| formula | system | functional | remark | Bader atomic charge QB(Ta) in the electronic ground state [e] |
|---|---|---|---|---|
| amorphous SiO2 between TaN(001) electrodes with 4.0 more O per nm² | Ta atom (bonded to 6 N at 2.13 to 2.35 Å; 1.9 Å into the electrode from the electrode's outer plane) in a stack | r2SCAN | one small model of the interface | 1.67 |